Computed values

DFT (PBEsol) run on IrGe (P63mc) finished: density of electronic states g(E) within roughly 0.2 eV on either side of the Fermi level = 0.555 states/eV per atom, Fermi velocity averaged over the Fermi surface = 5.608 10⁵ m/s, energy relative to the Pnma phase = 644.1 meV atom⁻¹
DFT (PBEsol) run on orthorhombic LiO₂Cl (Cmcm, #63) finished: lowest optical phonon frequency at Γ (imaginary shown as negative) = 52.56 cm^-1, average high-frequency dielectric constant = 2.751, long-wavelength index of refraction (isotropic average) = 1.659
r2SCAN meta-GGA run on cubic ordered Sr₀.₅Ca₀.₅Y₂O₄ (F4̄3m, #216), -2.4% (001) biaxial strain finished: atomic volume = 16 A^3/atom
DFT (PBEsol) run on cubic LuOH (F4̄3m, #216) finished: atomic volume = 11 A^3/atom
DFT (PBEsol) run on tetragonal FeRh₂Al₃ intermetallic (P4/mmm, #123) finished: atomic volume = 13 A^3/atom
HSE06 hybrid DFT run on tetragonal ordered NbMo₀.₅W₀.₅Se₅ (P4̄m2, #115) finished: density of electronic states g(E) within roughly 0.4 eV on either side of the Fermi level = 0.281 states/eV per atom
AM05 run on rhombohedral PbAt₂ (R3̄m, #166) (remark: doubtful: it includes the strain energy of another functional's geometry) finished: formation energy per atom = -0.7 eV/atom
rev-vdW-DF2 run on triclinic PdPtSe₂O₆ (P1̄, #2), -2% [001] uniaxial strain finished: computed Eg^dir = 1.104 eV